DFT results

hydrogen-occupied oxygen vacancy (one H) in a-In-Hf-Zn-O, metal atomic ratio In:Hf:Zn = 3:1:2 (average over sites) was studied in HSE (remark: a learned potential made the glass; not checked against measurements; leaves out levels buried in the valence band, so may be too shallow; some of its traps are shallow in r2SCAN, and may ionise in a larger cell), where its filled Kohn-Sham defect level relative to the conduction band minimum, charge -1 equals -1.22 eV.
Within r²SCAN, oxygen vacancy in amorphous In–Si–O (In:Si = 14:1) (average over sites) (remark: a learned potential made the glass; probably too shallow; leaves out levels buried in the valence band, so may be too shallow; some of its traps are shallow in r2SCAN, and may ionise in a larger cell) is found to have a filled Kohn-Sham defect level relative to the conduction band minimum, charge 0 of -0.36 eV.